Calculated properties

## RhReAs2Te2 [P-1, triclinic]
HSE results
computed least direct gap: 0.32 eV
computed band gap with spin-orbit coupling: 0.29 eV